Calculated properties

formula  space group  case  method  remark  result
SiC  P63mc  Ni on Si's site at the Si core of the Frank partial of vacancy type, 4H polytype, Burgers vector 1/4[0001], line along ⟨11-20⟩, fault plane (0001), lowest core structure found, one defect per 12.3 Å of line  HSE06 on r2SCAN geometries  the same calculation in r2SCAN missed its lab check in Si; the clean core has a lower form, which was corrected for  defect–dislocation binding energy at EF = EV + 0.59 eV, positive for attraction 3.00 eV; defect–dislocation binding energy at EF = EV + 2.27 eV, positive for attraction 2.35 eV
GaAs  F-43m  Mn on Ga's site at the Ga core of the Lomer edge dislocation, Burgers vector 1/2⟨110⟩, line along ⟨110⟩, glide plane (001), core structure: 5/7 ring, one defect per 16.0 Å of line  HSE06 on r2SCAN geometries  the same calculation in r2SCAN missed its lab check in Si; may be much too strong, as the cell's other dislocations add to the shear; includes the potential of a charged line, which depends on the cell; the crystal between the cell's cores is strongly sheared  segregation energy to the dislocation for charge state -1, sign chosen so that positive means attraction 0.32 eV